{"compound": "Ba2AgLiTe2F2", "space_group": "#115", "system": "+4.5% shear strain between [001] and [100]", "method": "DFT (r2SCAN)", "calculated direct band gap [eV]": 2.495}
{"compound": "MnFe4Pd4Ni", "space_group": "#99", "method": "PET-OMat-S (machine-learned potential)", "C44 [GPa]": 95.91, "ν_VRH": 0.287, "vL (polycrystal) [km s⁻¹]": 5.063, "transverse acoustic velocity vT in polycrystalline form [km s⁻¹]": 2.765, "Debye temperature ΘD from the average sound velocity [K]": 385.7}
{"compound": "Cd2Pb", "space_group": "#225", "method": "r²SCAN+D3(BJ)", "remark": "doubtful: it includes the strain energy of another functional's geometry", "E_form [eV atom⁻¹]": 0.15}
{"compound": "HfZr2Co9", "space_group": "#166", "system": "+1% biaxial strain in the (0001) plane", "method": "MACE-MPA-0 (machine-learned potential)", "total energy per atom referenced to zero strain [meV per atom]": 2.487, "average in-plane stress (tensile positive) [GPa]": 2.917}
{"compound": "ordered Ag2Cd0.5Hg0.5SnS2Se2", "space_group": "#1", "system": "at 1 GPa", "method": "DFT (PBEsol)", "cell volume per atom [Å3/atom]": 25.0}
{"compound": "Ti3NbCo2", "space_group": "#123", "method": "hybrid DFT (HSE06)", "lowest zone-center optical phonon frequency (negative if imaginary) [cm⁻¹]": 103.2}
{"compound": "Mg2PbZnSe4", "space_group": "Pm", "method": "PET-OMAD-S (machine-learned potential)", "cell volume per atom [Å3/atom]": 26.6}
{"compound": "D022 NbAl3", "space_group": "I4/mmm", "method": "DFT (r2SCAN)", "calculated bandgap [eV]": 0.00, "experiment": "NbAl3 (phase not stated): band gap = 0 eV (metallic, no gap)"}
{"compound": "Ti7Sn", "space_group": "#139", "method": "DFT (PBEsol)", "C13 [GPa]": 106.2, "C33 [GPa]": 120.0, "C44 [GPa]": 53.59, "largest on-site spin moment [μB]": 0.304, "ν_VRH": 0.395, "vL (polycrystal) [km s⁻¹]": 5.140}
{"compound": "WNb2", "space_group": "#2", "system": "on the lattice of WMo2", "method": "DFT (r2SCAN)", "near-Fermi-level density of states (DOS, window half-width ≈ 0.2 eV) [states/eV per atom]": 0.821}
{"compound": "Cu3AsS3Se", "space_group": "Cm", "system": "-0.75% biaxial strain in the (010) plane", "method": "DFT (r2SCAN)", "near-Fermi-level density of states (DOS, window half-width ≈ 0.2 eV) [states/eV per atom]": 0.103, "total energy per atom referenced to zero strain [meV per atom]": 1.105, "average in-plane stress (tensile positive) [GPa]": -1.076}
{"compound": "Ga7N5P2", "space_group": "I-4m2", "system": "+2% uniaxial strain along [001]", "method": "mBEEF", "near-Fermi-level density of states (DOS, window half-width ≈ 0.4 eV) [states/eV per atom]": 0.064}
{"compound": "Sc6AsP4Bi", "space_group": "#12", "method": "MACE-MPA-0 (machine-learned potential)", "cell volume per atom [Å3/atom]": 20.4}
{"compound": "C2Cl4N3As", "space_group": "#63", "method": "PET-OMat-S (machine-learned potential)", "remark": "doubtful: it includes the strain energy of another functional's geometry", "E_form [eV atom⁻¹]": -0.12}
{"compound": "CdPb4S3Se2", "space_group": "#139", "method": "hybrid DFT (HSE06)", "calculated density [g/cc]": 7.350, "mean nearest-neighbor separation [angstrom]": 2.766, "a [angstrom]": 4.267, "unit-cell edge length c [angstrom]": 29.67, "mean bond length between the Cd site and its 2 nearest neighbours [angstrom]": 2.577}
{"compound": "CaYSe2", "space_group": "R-3m", "system": "+4.5% biaxial strain in the (0001) plane", "method": "vdW-DF2", "near-Fermi-level density of states (DOS, window half-width ≈ 0.2 eV) [states/eV per atom]": 0.551, "average Fermi velocity [10⁵ m/s]": 4.525, "total energy per atom referenced to zero strain [meV per atom]": 29.22, "average in-plane stress (tensile positive) [GPa]": 3.692}